Formula, Space group, System, Functional, Remark, Isotropic ²⁹Si hyperfine coupling a [MHz], Axial ²⁹Si hyperfine coupling b (A∥ = a + 2b) [MHz]
4H-SiC, P63mc, "P on Si's site next to interstitial F, 4H polytype, charge +1, spin 1/2, on the quasi-cubic site of Si, about C1 symmetry, nucleus: Si with 4 C at 1.86 to 1.90 Å, 1.9 Å from the atom with the most spin", r2SCAN on HSE06 geometries, this charge is never the stable one; the isotropic part lacks core polarization, 13.6, 0.90
diamond cubic Si, No. 227, "complex formed by substitutional Se and substitutional Sb (Se_Si–Sb_Si), charge 0, spin 1/2, about C3v symmetry, nucleus: Si with 4 Si at 2.35 to 2.36 Å, 3.86 Å from the atom with the most spin, mean of 3 alike", HSE06, probably depends on the cell's size; the isotropic part lacks core polarization, -14.6, -0.79